DFT (r2SCAN) gives a (001) slab of B20 BeAu (7.0 Å thick) an average nearest-neighbor distance of 2.362 Å, a distance between the top and bottom atomic planes of the slab of 5.327 Å and a shortest nearest-neighbor distance of 2.336 Å.
r²SCAN+D3(BJ) predicts that a two-dimensional (2D) nanosheet of YBr in P-3m1 (2 ML) has an average nearest-neighbor distance of 2.910 Å, a height difference Δz between the highest and lowest atoms of 16.76 Å and a mean spacing of neighbouring layers of 10.00 Å.
DFT-PBEsol gives a (100) slab of HfCo2Si2 in I4/mmm (3.7 Å thick) an average nearest-neighbor distance of 2.304 Å, a distance between the top and bottom atomic planes of the slab of 2.492 Å and a shortest nearest-neighbor distance of 2.206 Å.
DFT-PBE predicts that the (11-20) surface of BaGeF6 in R-3m (3.7 Å film) has an average nearest-neighbor distance of 1.948 Å, a distance between the top and bottom atomic planes of the slab of 2.531 Å and a shortest nearest-neighbor distance of 1.829 Å.
PBE+D3(BJ) gives a two-dimensional (2D) nanosheet of NiTa2S5 in Cmcm (1-layer slab) an average nearest-neighbor distance of 2.343 Å, a height difference Δz between the highest and lowest atoms of 4.158 Å, an a of 3.370 Å and a unit cell dimension b of 14.99 Å.
DFT-PBE predicts that the (110) surface of HfTiN2 in P4/mmm (4.4 Å film) has an average nearest-neighbor distance of 2.123 Å, a distance between the top and bottom atomic planes of the slab of 2.353 Å and a shortest nearest-neighbor distance of 2.112 Å.
DFT (r2SCAN) predicts that a (10-10) slab of ordered Hg0.5Zn0.5S in P6_3mc (6.8 Å thick) has an average nearest-neighbor distance of 2.320 Å, a distance between the top and bottom atomic planes of the slab of 6.540 Å and a shortest nearest-neighbor distance of 2.199 Å.
DFT-PBE gives the (11-20) surface of Li4CdP2 in R-3m (8.7 Å film) an average nearest-neighbor distance of 2.438 Å and a distance between the top and bottom atomic planes of the slab of 6.589 Å.
DFT-PBEsol predicts that a (10-10) slab of CuAl in R-3m (5.6 Å thick) has an average nearest-neighbor distance of 2.487 Å, a distance between the top and bottom atomic planes of the slab of 4.767 Å and a shortest nearest-neighbor distance of 2.444 Å.
DFT (r2SCAN) predicts that a two-dimensional (2D) nanosheet of ordered Hf0.75Zr0.25Se0.25S1.75 has an average nearest-neighbor distance of 2.550 Å, a height difference Δz between the highest and lowest atoms of 3.089 Å, an a of 3.668 Å, a unit cell dimension b of 12.70 Å, an average distance from S to its 3 nearest neighbors of 2.549 Å and an average distance from Se to its 3 nearest neighbors of 2.672 Å.
DFT (LDA) gives a (110) slab of rock-salt HfC (4.8 Å thick) an average nearest-neighbor distance of 2.231 Å, a distance between the top and bottom atomic planes of the slab of 3.119 Å and a shortest nearest-neighbor distance of 2.215 Å.
DFT-PBEsol gives a (110) slab of B2 AlNi in Pm-3m (10.1 Å thick) an average nearest-neighbor distance of 2.442 Å, a distance between the top and bottom atomic planes of the slab of 8.264 Å and a shortest nearest-neighbor distance of 2.392 Å.
DFT-PBEsol predicts that the (11-20) surface of MnFe3 in P-6m2 (3.7 Å film) (remark: doubtful) has an average nearest-neighbor distance of 2.230 Å, a distance between the top and bottom atomic planes of the slab of 2.252 Å and a shortest nearest-neighbor distance of 2.146 Å.
DFT-PBEsol predicts that the (10-10) surface of MgCdZnTe3 in P63mc (7.7 Å film) has an average nearest-neighbor distance of 2.677 Å, a distance between the top and bottom atomic planes of the slab of 5.909 Å and a shortest nearest-neighbor distance of 2.530 Å.
DFT-PBE predicts that a (10-11) slab of Ag4SrAs2 in R-3m (3.9 Å thick) has an average nearest-neighbor distance of 2.641 Å, a distance between the top and bottom atomic planes of the slab of 3.423 Å and a shortest nearest-neighbor distance of 2.483 Å.
DFT-PBEsol gives the (010) surface of W2Mo in Fmmm (8.9 Å film) an average nearest-neighbor distance of 2.663 Å, a distance between the top and bottom atomic planes of the slab of 6.544 Å and a shortest nearest-neighbor distance of 2.655 Å.
DFT-PBE gives the (110) surface of rock-salt MnO in Fm-3m (4.7 Å film) (remark: not the ground state) an average nearest-neighbor distance of 2.124 Å, a distance between the top and bottom atomic planes of the slab of 3.032 Å and a shortest nearest-neighbor distance of 2.064 Å.
DFT (r2SCAN) gives the (100) surface of K5Cl3Br2 in C2/m (13.3 Å film) an average nearest-neighbor distance of 3.075 Å, a distance between the top and bottom atomic planes of the slab of 13.11 Å and a shortest nearest-neighbor distance of 2.920 Å.
PBE+D3(BJ) predicts that a sheet of ZrPtS2Se2 in Pm (1 layer) has an average nearest-neighbor distance of 2.482 Å, a height difference Δz between the highest and lowest atoms of 3.344 Å, an a of 3.654 Å and a unit cell dimension b of 5.960 Å.
DFT-PBE predicts that the (010) surface of Ta4WTiC6 in C2/m (9.4 Å film) has an average nearest-neighbor distance of 2.144 Å, a distance between the top and bottom atomic planes of the slab of 7.870 Å and a shortest nearest-neighbor distance of 2.089 Å.
DFT-PBE predicts that a (11-20) slab of ordered In0.5Ga0.5As0.5Sb0.5 in R3m (8.8 Å thick) has an average nearest-neighbor distance of 2.578 Å, a distance between the top and bottom atomic planes of the slab of 7.203 Å and a shortest nearest-neighbor distance of 2.465 Å.
DFT (r2SCAN) predicts that a (10-10) slab of CaCsBr3 in P6_3/mmc (20.0 Å thick) has an average nearest-neighbor distance of 3.065 Å, a distance between the top and bottom atomic planes of the slab of 18.17 Å and a shortest nearest-neighbor distance of 2.868 Å.
DFT-PBE gives a (001) film of LaC2 (about 13 Å thick, with B for the outermost C) an average nearest-neighbor distance of 1.765 Å, a height difference Δz between the highest and lowest atoms of 11.35 Å and a separation between a replacement atom and the closest atom in the rest of the thin film of 1.403 Å.
DFT (LDA) predicts that a (010) slab of Nb2S5 in Pmmn (22.6 Å thick) has an average nearest-neighbor distance of 2.249 Å, a distance between the top and bottom atomic planes of the slab of 20.47 Å and a shortest nearest-neighbor distance of 2.143 Å.